Crystal	Symmetry	Method	Remark	Mixing enthalpy with respect to Fm-3m SnP and Fm-3m LaP [meV per atom]
LaSn3P4	Pm-3m, No. 221	HSE06	doubtful: it includes the strain energy of another functional's geometry	138.1
La3SnP4	Pm-3m, No. 221	r²SCAN	doubtful: the cell and its end members may not have kept one structure	106.6